DFT results

optB88-vdW predicts that a neutral Te vacancy (site 5 of 6) in a sheet of Bi3SbTe6 (20-atom cell) (remark: doubtful) has an electron affinity of 4.53 eV.
HSE06@PBE gives a (001) slab of KNaTe (space group Pnma) (9.2 Å film) a theoretical band gap of 2.51 eV.